At the GGA-PBEsol level, SnGeSi [P3m1] (+2% (0001) biaxial strain) shows a volume of 26.3 Å³ per atom.
At the PET-OMAD-S (machine-learned potential) level, SnHf$_2$SiO$_8$ [Cmmm] shows a volume of 11.1 Å³ per atom.